Computed values

DFT (r2SCAN) gives CuGeAsSe (11$\bar{2}$0) in R3m (slab thickness = 3.9 Å) an electron affinity of 4.20 eV.

DFT (PBEsol) predicts that a (001) slab of Ca$_{2}$CdO$_{3}$ (approximately 10 Å thick, {110} in cubic notation) has an electron affinity of 2.01 eV.

DFT (PBEsol) predicts that the (001) surface of Ca2NF in Fd-3m (12.3 Å film) has an electron affinity of 1.51 eV.

DFT (PBEsol) gives the (001) surface of RbNaMgO2 in C2/c (9.3 Å film) an electron affinity of 1.80 eV.

optB86b-vdW predicts that a 2D sheet of Mo$_{2}$S$_{2}$SeTe in C2/m (2 ML) has an electron affinity of 4.51 eV.

DFT-LDA predicts that Zn$_{2}$SeTe (010) in Cm (slab thickness = 6.2 Å) has an electron affinity of 3.76 eV.

DFT-LDA gives LaYGeSe (11$\bar{2}$0) in R3m (slab thickness = 4.2 Å) an electron affinity of 3.32 eV.

MS2 gives InGaTe$_{3}$ (010) in P2$_{1}$/c (slab thickness = 8.1 Å) an electron affinity of 4.22 eV.

hybrid DFT (HSE06) gives ThNF (10$\bar{1}$0) in R$\bar{3}$m (slab thickness = 5.7 Å) an electron affinity of 2.77 eV.

r²SCAN-L predicts that a 2D sheet of SnH$_{2}$F$_{2}$ in P2$_{1}$ (layer count 1) has an electron affinity of 1.72 eV.

r²SCAN+D3(BJ) gives a 2D sheet of WMoS$_{3}$Se in Cm (2 ML) (remark: doubtful) an electron affinity of 4.77 eV.

hybrid DFT (HSE06) gives ScNbO$_{4}$ (100) in C2/m (slab thickness = 12.3 Å) an electron affinity of 3.95 eV.